Computed values

CuBr [P63/mmc] by DFT-r2SCAN → shear modulus 14 GPa, Young's modulus 36 GPa
hexagonal Os₃GdB₂ [P6/mmm, #191] by DFT-r2SCAN → shear modulus 128 GPa, Young's modulus 331 GPa
hexagonal NiWP [P6̄2m, #189] by DFT-r2SCAN → shear modulus 92 GPa, Young's modulus 248 GPa
hexagonal Ru₃PrSi₂ [P6/mmm, #191] by DFT-PBE → shear modulus 67.2 GPa, Young's modulus 179 GPa
cubic AlVOs₂ [Pm3̄m, #221] by DFT-r2SCAN → shear modulus 159 GPa, Young's modulus 402 GPa
tetragonal Ca₂SrGe₂O₇ [I4/mmm, #139] by DFT-r2SCAN → shear modulus 107 GPa, Young's modulus 266 GPa
orthorhombic Sn₃GdN₅ [Cmcm, #63] by DFT-PBE → shear modulus 90 GPa, Young's modulus 227 GPa
hexagonal BeCrB [P6̄2m, #189] by DFT-PBE → shear modulus 169 GPa, Young's modulus 413 GPa
rhombohedral CrCaF₆ [R3̄, #148] by r2SCAN+U → shear modulus 16 GPa, Young's modulus 34 GPa
trigonal Mg₂EuN₂ [P3̄m1, #164] by DFT-r2SCAN → shear modulus 78 GPa, Young's modulus 188 GPa
NiAs-type TiSe by DFT-PBE → shear modulus 69 GPa, Young's modulus 173 GPa
cubic NiGeSe [P2₁3, #198] by DFT-r2SCAN → shear modulus 72 GPa, Young's modulus 177 GPa